Computed values

At the PBE level, monoclinic GaInS3 (Cm) shows a cell parameter a of 12.96 Å, a b-axis lattice constant of 3.848 Å, a unit-cell parameter c of 5.609 Å, a ρ of 3.695 g/cm³, a mean NN distance of 2.328 Å and a conventional-cell β of 115.6 °.
At the PBE level, a (111) slab of cubic Cu2Ni (Fm-3m) (12.7 Å slab) shows a workfunction of 4.98 eV.
According to PBE, orthorhombic AlIn2P2Sb (Imm2) has a computed minimum direct energy gap of 0.360 eV.
According to PET-OMat-S (machine-learned potential), trigonal MgO2Zn (P3m1) has a V/N of 12.3 Å3/atom.
According to PBEsol, a (110) slab of monoclinic calcium metavanadate (C2/m) (3.4 Å slab) has a surface energy of 0.44 J m-2.
According to PBEsol, a (100) slab of monoclinic Ge3SiTi2 (C2) (8.6 Å slab) has a surface energy of 1.65 J m-2.
At the LDA level, the (010) surface of BiSeCl (Pnma) (8.3 Å film) shows an E_vac − E_VBM of 6.14 eV.
According to SevenNet-l3i5+D3(BJ) (machine-learned potential), In2Si2O7 (C2/m) has a formation enthalpy of -2.31 eV per atom.
According to PBEsol, ScAlN2 (R-3m) has a formation enthalpy of -1.67 eV per atom.
According to PBEsol, a (100) slab of orthorhombic HfMoO5 (Pmn2_1) (3.8 Å slab) has an E_vac − E_VBM of 6.79 eV.
At the PBE level, a silicon atom occupying a phosphorus lattice site (SiP) in tetragonal In2NP (P-4m2) (on 1 of 8 sublattice sites) shows a cell parameter a of 3.871 Å, a unit-cell parameter c of 5.593 Å, an average distance from the impurity site to the 4 nearest atoms of 2.552 Å and a relative change in volume per atom of 0.551 %.
At the HSE06@PBE level, a 2D sheet of orthorhombic MoTe4W (Pmma) (1L nanosheet) shows an E_vac − E_VBM of 4.87 eV.
At the PBEsol level, a neutral titanium-on-silicon antisite defect (TiSi) (10-fold site) in orthorhombic HfSi4Ti (F222) (36 atoms per supercell) shows a mean radial displacement of the defect's first coordination shell (positive outward) of 0.021 Å and a maximum change in position of a host atom of 0.186 Å.
At the PBE level, a phosphorus atom occupying a sulfur lattice site (PS) (next to 6 Mo) in hexagonal CMoSTi (P-6m2) (25% P substitution) shows a cell parameter a of 3.206 Å, a unit-cell parameter c of 11.34 Å, an average distance from the impurity site to the 6 nearest atoms of 2.535 Å and a relative change in volume per atom of -0.619 %.
At the EAM (force field) level, orthorhombic TiW2 (Fmmm) shows a V/N of 16.4 Å3/atom.
At the LDA level, monoclinic AlGaIn3N6Sc (Cm) (remark: doubtful: it includes the strain energy of another functional's geometry) shows a formation enthalpy of -0.75 eV per atom.